Simulation summary

| formula | space group | system | functional | C_Q(⁶⁹Ga) [MHz] | η_Q | net spin within the atom's Voronoi cell [electrons] | s contribution to the site's PAW-sphere spin magnetisation [electrons] | spin-up minus spin-down p occupation in the atom's PAW sphere [electrons] | atomic d spin population ρ_d (PAW sphere) [electrons] |
|---|---|---|---|---|---|---|---|---|---|
| wurtzite gallium(III) nitride | P63mc, #186 | P-on-N substitution next to an As-on-N substitution, charge +1, spin 1/2, about C1 symmetry, nucleus: Ga with 3 N at 1.92 to 1.93 Å and 1 As at 2.29 Å, 2.29 Å from the atom with the most spin, the lower in isotropic coupling's size of 2 such | HSE06 | 19.5 | 0.08 | 0.000 | -0.002 | -0.004 | 0.002 |